Simulation summary

Q: What does r2SCAN give for N₃WZr (No. 63)?
A: The heat of formation is -1.11 eV/atom.

Q: What does r2SCAN give for CaOsB (P63/mmc)?
A: The heat of formation is -0.18 eV/atom.

Task: estimate the r2SCAN result for NaO₈V₇ (No. 225).
Answer: heat of formation -2.26 eV/atom

Task: estimate the r²SCAN+rVV10 result for Tl4ZrO4 (C2/m).
Answer: heat of formation -1.70 eV/atom